{"compound": "Sc2TeS2", "space_group": "Immm", "system": "hydrogen at an interstitial site (H_i)", "method": "DD-RSH-CAM", "transition level above valence band (+1/-1) [eV]": 1.43, "transition level below conduction band (+1/-1) [eV]": 0.33}
{"compound": "K3Dy2YTe6", "space_group": "C2/m", "method": "r2SCAN+rVV10", "volume [Å³/atom]": 34.8}
{"compound": "Mg3ZnSe4", "space_group": "P-43m", "system": "magnesium-site vacancy (V_Mg)", "method": "r2SCAN+rVV10 with HSE06 band edges", "remark": "further charges may be stable", "unpaired electrons (charge +2)": 0.00, "unpaired electrons (charge -1)": 1, "unpaired electrons (charge -2)": 0.00}
{"compound": "Cs2O", "space_group": "R-3m", "method": "hybrid DFT (HSE06)", "theoretical layer band gap [eV]": 1.42}
{"compound": "Ba2OSe", "space_group": "Pmn21", "system": "interstitial Se, in the growth that favours it most", "method": "r2SCAN+rVV10 with HSE06 band edges", "remark": "further charges may be stable", "formation energy with Fermi level at valence band top (charge 0) [eV]": 1.28, "formation energy with Fermi level at valence band top (charge -1) [eV]": 3.11, "formation energy with Fermi level at valence band top (charge -2) [eV]": 4.87}
{"compound": "bixbyite In2O3", "space_group": "Ia-3", "system": "tungsten substitutional on indium (W_In), site 24d at 0.28 0 0.25", "method": "DD-RSH-CAM", "transition level above valence band (+3/+2) [eV]": 2.85, "transition level below conduction band (+3/+2) [eV]": 0.85}
{"compound": "Ba2Au3", "space_group": "Cmcm", "method": "DFT (r2SCAN)", "nearest neighbours (Au–Au) [Å]": 2.78, "nearest neighbours (Ba–Au) [Å]": 3.30}
{"compound": "Cu2InGaO4", "space_group": "P-3m1", "system": "nitrogen substitutional on oxygen (N_O), site 2d at 1/3 2/3 0.42, in the growth that favours it most", "method": "r2SCAN with HSE06 band edges", "remark": "further charges may be stable", "formation energy with Fermi level in mid gap [eV]": 3.20}
{"compound": "MgSeO4", "space_group": "Cmcm", "system": "sulfur substitutional on oxygen (S_O), site 8f at 0 0.24 0.04", "method": "r2SCAN with HSE06 band edges", "unpaired electrons (charge +2)": 0.00, "unpaired electrons (charge +1)": 1, "unpaired electrons (charge 0)": 0.00}
{"compound": "zinc-blende ZnTe", "system": "oxygen substitutional on tellurium (O_Te), in the growth that favours it most", "method": "r2SCAN+rVV10 with HSE06 band edges", "formation energy with Fermi level at valence band top (charge 0) [eV]": 1.78, "formation energy with Fermi level at valence band top (charge -1) [eV]": 3.46, "formation energy with Fermi level at valence band top (charge -2) [eV]": 5.64, "formation energy with Fermi level at valence band top (charge -3) [eV]": 8.59}
{"compound": "Ba3Si2As4(11-1)", "space_group": "C2/c", "system": "top layer Ba, then As, from the bulk band edges", "method": "hybrid DFT (HSE06)", "electron affinity [eV]": 1.27}
{"compound": "bytízite (Cu3SbSe3)", "system": "tellurium substitutional on antimony (Te_Sb), in the growth that favours it most", "method": "r2SCAN with HSE06 band edges", "remark": "further charges may be stable", "formation energy with Fermi level in mid gap [eV]": 1.11}